DFT results

| crystal | system | method | remark | O 1s binding energy shift without final-state effects, relative to the O average in the defect-free film [eV] | O 1s binding energy shift in the initial-state approximation, relative to the same atom without the defect [eV] |
|---|---|---|---|---|---|
| underdense amorphous InGaZnO$_{4}$ of density 5.24 g/cm³ | O atom (bonded to 2 In, 1 Ga and 1 Zn; to 1 In, 1 Ga and 1 Zn without the defect; 3.39 Å from the defect) at interstitial H (charge -1; as a hydroxyl; nearest metals Zn at 2.4 Å, Zn at 2.4 Å, Ga at 2.6 Å, In at 2.9 Å and In at 3.5 Å) | DFT (r2SCAN) | not checked against measurements; a learned potential made the glass; it may ionize in a larger cell; metals trap two of the electrons, and in HSE06 such forms are almost never as stable as charge +1; without the cell's charged background, about 0.2 eV higher per unit of positive charge; with the core hole its sign may differ | 0.07 | 0.20 |